Computed values

When a Ga atom (bonded to 4 O at 1.84 to 1.90 Å) in amorphous InGaZnO4 (cooled at 3 K/ps) (defect-free, quenched sample 5) is calculated with DFT-r2SCAN (remark: such values missed their lab check; a learned potential made the glass), the ⁷¹Ga NMR quadrupolar coupling parameter C_Q is 17.6 MHz and the asymmetry parameter η of the electric field gradient tensor is 0.57.
We ran PBEsol on r2SCAN+rVV10 geometries on a substrate-free HfO<sub>2</sub> film 5 cation layers thick, cut parallel to the (111) plane of the cubic Fm-3m crystal (at -1.5% biaxial strain, bare, held to its symmetry) (remark: not checked against measurements) and found that its bulk energy difference ΔE (equally strained parent crystal minus unstrained monoclinic P21/c) is 218.0 meV per cation.
When gaseous RhF5 (name: rhodium pentafluoride) is calculated with PBE0-D3(BJ)//ωB97X-D3(BJ), the ΔE<sub>elec</sub> (quintet − triplet) is 0.36 eV.
When a Fe-on-Al substitution (FeAl) in α-Al<sub>2</sub>O<sub>3</sub> (R-3c) (spin state with total moment 2 μB for defect charge +1 and 3 μB for defect charge 0, metastable form of the defect at charge 0) is calculated with DFT-HSE06 (remark: a lower electronic state was found; such barriers missed their lab check, and real ones can be far lower), the classical hole capture barrier at charge 0 from the configuration coordinate diagram is 0.17 eV and the Marcus barrier for valence-band hole capture by the 0 charge state is 0.09 eV.
We ran scalar-relativistic ωB97M-V on the Li + Li system (two neutral atoms in free space) (lowest state found, E(AB) − E(A) − E(B)) (remark: not checked against measurements) and found that its interatomic potential energy U(r) at r = 0.25 Å is 202.2 eV, its interatomic potential energy U(r) at r = 0.3 Å is 146.8 eV, its interatomic potential energy U(r) at r = 0.35 Å is 109.0 eV, its interatomic potential energy U(r) at r = 0.4 Å is 81.99 eV, its interatomic potential energy U(r) at r = 0.45 Å is 62.27 eV and its interatomic potential energy U(r) at r = 0.5 Å is 47.72 eV.
We ran DFT-PBEsol on the band of the rock of CH3 bonded to Si (the highest in wavenumber of 3 such; 3 modes per cell) at the reacting site after the step Ge-H* + SiMe3(NMe2) → Ge-SiMe3* + HNMe2 on Ge(100)-(2×1) with the dangling bond of each dimer atom saturated by H (1.3 nm² supercell) (remark: not checked against measurements; the product may have lower forms) and found that its surface-normal component of the infrared intensity per cell is 82 km/mol.
We ran LAK on CrB-type ScSi (Cmcm) (remark: not checked against measurements) and found that its ballistic-limit conductance per cross-sectional area, current crossing the (111) plane is 0.610 ×10¹⁵ S/m² and its orientation-averaged ballistic conductance per unit area is 0.504 ×10¹⁵ S/m².
We ran DFT-r2SCAN on an O atom (bonded to 2 Ga and 1 Zn; 3.12 Å from the defect) at an O vacancy (charge +2; the missing O was bonded to 1 Ga and 2 Zn; nearest metals Zn at 1.9 Å, Ga at 2.4 Å, Zn at 2.5 Å, Ga at 2.8 Å and Zn at 3.6 Å) in amorphous oxide with a metal composition of In:Ga:Zn = 1:3:6 (remark: such values missed their lab check; a learned potential made the glass) and found that its oxygen-17 quadrupolar coupling C_Q is 4.86 MHz and its asymmetry parameter η of the electric field gradient tensor is 0.16.
We ran r2SCAN+rVV10 on the reaction Si-H* + SnCl4 → Si-SnCl3* + HCl on Si(110) covered by a monolayer of hydrogen (one atom bound to each uppermost Si) (1.25 nm² surface unit cell) (remark: this method missed its lab check on barriers) and found that its E<sub>a</sub> from the adsorbed state is 1.83 eV and its ΔE<sub>TS</sub> (vs. separated reactants) is 1.49 eV.
When a W-on-Ga substitution (WGa) in wurtzite GaN (spin state with total moment 1 μB for defect charge +2 and 2 μB for defect charge +1) is calculated with DFT-HSE06 (remark: from an extrapolated curve; such barriers missed their lab check, and real ones can be far lower), the classical hole capture barrier at charge +1 from the configuration coordinate diagram is 0.63 eV.
When the reaction of HCl with Ga(OH)F(H<sub>2</sub>O)–OGa(OH)<sub>2</sub>(H<sub>2</sub>O) (model compound for Ga<sub>2</sub>O<sub>3</sub>) that cleaves the Ga–O linkage in aqueous solution (1 M pre-complexed etchant, +3 explicit H2O, new metal-ligand bond forms first) is calculated with ωB97M-V/SMD//B3LYP-D4 (remark: this method missed its lab check; includes the metal's uptake of water; the metal may hold too few waters; forms with a further bridge, which can be much lower, were left out), the free energy of the pre-reaction complex with respect to the isolated reactants at 25 °C is -37.0 kJ mol⁻¹, the activation free energy from the separated reactants to the first transition state (Ga–Cl bond formation) at 25 °C is -13.3 kJ mol⁻¹, the Gibbs free energy of the intermediate (bond intact, new non-water ligand on the metal) relative to the separated reactants at 25 °C is -51.3 kJ mol⁻¹, the relative free energy of TS2 at 25 °C (Ga-O cleavage, separated reactants taken as zero) is -10.5 kJ mol⁻¹ and the Gibbs free energy change from the separated reactants to the product complex at 25 °C is -34.7 kJ mol⁻¹.
We ran scalar-relativistic ωB97M-V on the fluorine–tungsten neutral-atom pair in isolation (lowest-energy electronic solution found, classical scattering integral over the repulsive part of the pair potential, energy as E<sub>CM</sub>) (remark: not checked against measurements) and found that its σ<sub>m</sub> at 100 eV is 2.91 Å², its σ<sub>m</sub> at 300 eV is 1.82 Å², its σ<sub>m</sub> at 1000 eV is 0.972 Å² and its σ<sub>m</sub> at 3000 eV is 0.480 Å².